Computed values

## ScPtAgZn, (110) film, around 9 angstroms thick, outermost silver swapped out for cadmium
PBEsol results
theoretical band gap: 0.00 eV

## CrMn2Si (P4/mmm), (110) surface, 5.9 Å film
WC results
remark: doubtful
net magnetic moment: 0.35 μB/atom

## α-P3N5 (C2/c), As substituting for N (site 2 of 3), 1 in 20
HSE06 results
theoretical widest gap near the Fermi level: 3.360 eV
theoretical gap between filled and empty levels: 3.360 eV
experimental value: P3N5 (amorphous): optical gap 5.1 eV (film, approximate value)

## Pt5SnSb (No. 123), indium substitutional on antimony (In_Sb), sublattice concentration 1/4
HSE06 results
remark: doubtful: it includes the strain energy of another functional's geometry
substitution energy: -0.24 eV